First-principles data

crystal & case & theory & d$_{min}$(C–Mo), adsorbate C to surface Mo [Å] & d$_{min}$(H–Mo), adsorbate H to surface Mo [Å] & d$_{min}$(O–Mo), adsorbate O to surface Mo [Å] & longest C-H bond length in the adsorbate [Å] & C–O bond length in the adsorbate [Å] \\
\hline
HCHO on (CH$_{3}$)$_{3}$CN-precovered Mo(110) (2.9 (CH$_{3}$)$_{3}$CN/nm²) & slab cell with a surface area of 1.75 nm² & rev-vdW-DF2 & 2.26 & 2.05 & 2.12 & 1.16 & 1.44 \\